Calculated properties

BiCu3S3 (space group #148), under biaxial strain of -0.8% in the (0001) plane / DFT (PBEsol) / strain-induced change in total energy 1.014 meV atom⁻¹ / average in-plane normal stress (+ tensile, − compressive) -1.052 GPa
Zr2AgC (space group #194), under biaxial strain of -1% in the (0001) plane / PET-OMat-S (machine-learned potential) / strain-induced change in total energy 2.338 meV atom⁻¹ / average in-plane normal stress (+ tensile, − compressive) -2.179 GPa
ordered Ge0.5Si2.5N4 (space group #6), under biaxial strain of -2% in the (001) plane / GFN1-xTB (tight binding) / strain-induced change in total energy 9.487 meV atom⁻¹ / average in-plane normal stress (+ tensile, − compressive) -6.670 GPa
tetragonal strontium zirconium oxide, uniaxially strained by -1.6% along [001] / BLYP / strain-induced change in total energy 3.255 meV atom⁻¹ / σ (uniaxial, tension positive) -4.541 GPa